Q: What does PET-OMAD-S (machine-learned potential) give for Pd2P (Fm-3m, cubic)?
A: The average volume per atom is 15 Å³/atom.